DFT results

* CuPt-ordered InGaP2 (space group R3m), (11-20) surface, 8.0 Å film: HSE06@PBE IP 5.7 eV
* ZrHfN2(110) (space group P4/mmm, tetragonal), 9.1 Å thick layer: LDA (remark: doubtful: it includes the strain energy of another functional's geometry) surface energy per unit area 2.0 J/m2
* GaAl3B2P6 (space group Cm, monoclinic), point defect Ni_{Al} (site 2 of 3), on 1 of 9 sublattice sites: LDA (remark: doubtful) total spin magnetic moment of the cell 0.356 Bohr magnetons, maximum spin magnetic moment on a single atom 0.134 Bohr magnetons
* LuInAsCl, point defect As_{In}× in a sheet, periodic cell with 36 atoms: PBE (remark: doubtful) IP 3.8 eV
* IrO2(110) (space group P42/mnm, tetragonal), 9.6 Å thick layer: PBE workfunction 6.0 eV
* GaAlPAs (space group R3m, rhombohedral), point defect Ge_{Al}, on 1 of 7 sublattice sites: r2SCAN substitution energy E_sub 2.3 eV
* BaSrF4(100) (space group P4/nmm, tetragonal), 8.4 Å thick layer: PBEsol IP 6.5 eV
* SnGe3(11-20) (space group R3m, rhombohedral), hydrogen-terminated film, 6.3 Å thick: MACE-MPA-0 (machine-learned potential) surface formation energy with respect to the bulk and H2 molecules 0.343 J/m2
* AgGaTe2 (space group I-42d), Pb substituting for Ga, 1 in 8: HSE06 (remark: doubtful) total spin magnetic moment of the cell 1 Bohr magnetons
* Zn4TeS3 (space group P-43m), I substituting for Te, 1 in 4: PBEsol (remark: doubtful: it includes the strain energy of another functional's geometry) substitution energy E_sub 0.8 eV
* BiSb(11-20) (space group R3m, rhombohedral), 8.8 Å thick layer: PBE+D3(BJ) IP 4.3 eV
* In4SbAs2P (space group P-42m, tetragonal): PET-OMat-S+D3(BJ) (machine-learned potential) compression modulus 52 GPa
* B27 FeB(001), 4.0 Å thick layer: BLYP density of states within about 0.2 eV of the Fermi energy 0.380 states/eV per atom, spin polarisation near the Fermi level -43.97 %, maximum spin magnetic moment on a single atom 2.376 Bohr magnetons
* HfTaC2(11-20) (space group R-3m, rhombohedral), 8.0 Å thick layer: r2SCAN surface energy per unit area 3.6 J/m2
* Hf2TiSnS8 (space group Pm, monoclinic), freestanding sheet, N = 2 layers: PBE+D3(BJ) cleavage energy Ecl 0.4 J/m2
* EuZn2As2 (space group P-3m1, trigonal): PBEsol (remark: doubtful) density of states within about 0.4 eV of the Fermi energy 0.544 states/eV per atom, spin polarisation near the Fermi level 75.53 %
* cubic KMnF3, point defect Ni_{Mn}, on 1 of 8 sublattice sites: PBEsol substitution energy E_sub 1.6 eV
* CuZn, (110) surface slab, ~8 Å thick, outermost Cu replaced by Ti: PBEsol workfunction 4.6 eV
* RbAu3Se2 (space group P-3m1, trigonal), point defect Sb_{Se}, dopant: Sb, 25%: PBE (remark: doubtful: it relaxed to a cell whose proportions differ from the given one's by over 8%) calculated largest eigenvalue gap in the neighborhood of the Fermi level 0.963 eV, calculated energy gap between occupied and unoccupied states 0.000 eV
* Al2O3(11-20) (space group R3m, rhombohedral), 9.0 Å thick layer: MACE-MPA-0 (machine-learned potential) surface energy per unit area 1.4 J/m2; vs experimental value: Al2O3 (phase not stated): mean surface energy 0.905 J/m² (face)
* Ba2SrCaZr4O12 (space group I4/mmm, tetragonal): PBE mean atomic volume 15 Å³/atom
* Ba3Al3SiGe2 (space group R32, rhombohedral): r2SCAN density of states within about 0.4 eV of the Fermi energy 0.463 states/eV per atom
* CaPd2Si2(100) (space group I4/mmm, tetragonal), 8.3 Å thick layer: LDA (remark: doubtful: it includes the strain energy of another functional's geometry) surface energy per unit area 1.5 J/m2
* monoclinic HfO2 (space group P21/c), (001) surface, 5.3 Å film: PET-OMat-S+D3(BJ) (machine-learned potential) (remark: doubtful: the cells may differ in a second way, such as a distortion that only some of them made, so their differences needn't come from the stated change) surface energy per unit area 1.5 J/m2
* Rb2Sn2O3 (space group R-3m), Ba substituting for Rb (site 1 of 2), 1 in 8: HSE06 calculated largest eigenvalue gap in the neighborhood of the Fermi level 1.311 eV, calculated energy gap between occupied and unoccupied states 0.000 eV, maximum spin magnetic moment on a single atom 0.041 Bohr magnetons
* SiPBr (space group Ima2, orthorhombic), point defect S_{Br}, on 1 of 10 sublattice sites: LDA (remark: doubtful: it includes the strain energy of another functional's geometry) substitution energy E_sub 0.5 eV
* TaNbN2 (space group P-3m1, trigonal): vdW-DF-cx density of states within about 0.2 eV of the Fermi energy 0.272 states/eV per atom
* CdZn2TeSe2 (space group P3m1, trigonal): HSE06@PBE calculated band gap 1.2 eV
* Cr (space group Im-3m, cubic): PBEsol density of states within about 0.2 eV of the Fermi energy 0.687 states/eV per atom, average electron speed at the Fermi level 5.375 10⁵ m/s
* NbMo5 (space group Cmmm), (010) surface, 6.7 Å film: LDA workfunction 5.0 eV
* ScAu3 (space group P63/mmc), neutral Au vacancy, 24-atom cell: r2SCAN density of states within about 0.4 eV of the Fermi energy 0.486 states/eV per atom
* 3R-AgNiO2 (space group R-3m, rhombohedral), point defect Ge_{Ni}, dopant: Ge, 25%: PBE a-axis lattice constant 2.986 Å, unit-cell edge length c 18.61 Å, average distance from the dopant site to its 6 nearest neighbors 1.938 Å, atomic volume change ΔΩ/Ω0 2.303 %